{"compound": "α-cristobalite SiO2(101) with 4.9 single silanols per nm²", "system": "reaction Hf-O-H* + ZnEt2 → Hf-O-ZnEt* + C2H6 (next cycle's ligand exchange; following O-H* + HfCl4 → O-HfCl3* + HCl and then O-HfCl3* + H2O → O-HfCl2(OH)* + HCl and then O-HfCl2(OH)* + H2O → O-HfCl(OH)2* + HCl and then O-HfCl(OH)2* + H2O → O-Hf(OH)3* + HCl; the grafted Hf is bonded to one O and one OH of the surface), 1.63 nm² cell", "method": "r²SCAN+rVV10", "H-C distance at the transition state (a bond that the reaction forms) [Å]": 1.42, "Zn-O distance at the transition state (a bond that the reaction forms) [Å]": 2.48, "O-H distance at the transition state (a bond that the reaction breaks) [Å]": 1.25, "Zn-C distance at the transition state (a bond that the reaction breaks) [Å]": 2.09, "lower bound on the transition state's imaginary frequency [cm-1]": 1176}
{"compound": "β-Si3N4(0001) surface terminated with 6.0 OH nm⁻² and 6.0 NH nm⁻²", "system": "reaction O-H* + Ru(EtCp)2 → O-Ru(EtCp)* + EtCpH (Ru(EtCp)2 = bis(ethylcyclopentadienyl)ruthenium), 1.50 nm² cell", "method": "r²SCAN+rVV10", "remark": "the slab has a lower form", "H-C distance at the transition state (a bond that the reaction forms) [Å]": 1.11, "Ru-O distance at the transition state (a bond that the reaction forms) [Å]": 3.04, "O-H distance at the transition state (a bond that the reaction breaks) [Å]": 2.07, "Ru-C distance at the transition state (a bond that the reaction breaks, shortest of 5) [Å]": 2.18, "Ru-C distance at the transition state (a bond that the reaction breaks, longest of 5) [Å]": 2.48, "lower bound on the transition state's imaginary frequency [cm-1]": 93}